Task: estimate the rev-vdW-DF2 result for the reaction MoHCp(CO)3(g) + 10/3 O3(g) → Mo(s) + 5 CO2(g) + 3 CO(g) + 3 H2(g) (remark: this method missed its lab check, putting depositions too far uphill).
Answer: electronic reaction energy -21.84 eV, reaction free energy with each gas at 1 bar (200 °C) -26.46 eV, reaction free energy with each gas at 1 bar (300 °C) -27.33 eV and reaction free energy with each gas at 1 bar (400 °C) -28.20 eV

Q: What does rev-vdW-DF2 give for the reaction Ru(Me-amd)2(CO)2(g) + 4 O2(g) → Ru(s) + 4 CO2(g) + 4 HCN(g) + 2 CO(g) + 7 H2(g) (Me-amd: N,N'-dimethylacetamidinate) (remark: this method missed its lab check, putting depositions too far uphill)?
A: The electronic reaction energy is -6.27 eV, the reaction free energy with each gas at 1 bar (200 °C) is -15.58 eV, the reaction free energy with each gas at 1 bar (300 °C) is -17.16 eV and the reaction free energy with each gas at 1 bar (400 °C) is -18.75 eV.

Task: estimate the r²SCAN+rVV10//rev-vdW-DF2 result for the reaction Rh(EtCp)(CO)2(g) + 41/2 O3(g) → Rh(s) + 9 CO2(g) + 41/2 O2(g) + 9/2 H2O(g) (remark: this method missed its lab check, putting depositions too far uphill).
Answer: electronic reaction energy -79.69 eV, reaction free energy with each gas at 1 bar (200 °C) -87.73 eV, reaction free energy with each gas at 1 bar (300 °C) -89.48 eV and reaction free energy with each gas at 1 bar (400 °C) -91.19 eV

Q: What does rev-vdW-DF2 give for the reaction Ir(acac)3(g) + 69/2 H2O2(g) → Ir(s) + 15 CO2(g) + 45 H2O(g) (acac: acetylacetonate) (remark: this method missed its lab check, putting depositions too far uphill)?
A: The electronic reaction energy is -106.23 eV, the reaction free energy with each gas at 1 bar (200 °C) is -123.19 eV, the reaction free energy with each gas at 1 bar (300 °C) is -126.52 eV and the reaction free energy with each gas at 1 bar (400 °C) is -129.77 eV.